[TPSS] Mg3CdTe4 [P-43m] (remark: doubtful: it includes the strain energy of another functional's geometry): energy of mixing ΔE_mix (reference states: CdTe and MgTe, both in space group F-43m) = 1.454 meV atom⁻¹
[AM05] MgCd3Te4 [P-43m] (remark: doubtful: it includes the strain energy of another functional's geometry): energy of mixing ΔE_mix (reference states: CdTe and MgTe, both in space group F-43m) = 1.526 meV atom⁻¹